First-principles data

| compound | space group | case | functional | substitution energy [eV] |
|---|---|---|---|---|
| La5B2N4O2 | P-1, No. 2 | S on the O site (S_O), 1 of 4 replaced | DFT (r2SCAN) | 2.04 |